Simulation summary

crystal; symmetry; system; method; remark; principal ¹⁷O hyperfine value (smallest in size) [MHz]; principal ¹⁷O hyperfine value (middle in size) [MHz]; principal ¹⁷O hyperfine value (largest in size) [MHz]; core-polarization part of the isotropic ¹⁷O hyperfine coupling [MHz]
HfO₂; Pca2₁, #29; complex formed by substitutional Y on the Hf site and substitutional Zr on the Hf site, charge +1, spin 1, about C1 symmetry, nucleus: O with 3 Hf at 2.13 to 2.27 Å and 1 O at 2.34 Å, with the most spin; DFT-HSE06; the electron may be partly the host's own; 17.1; 19.3; -119; 39.9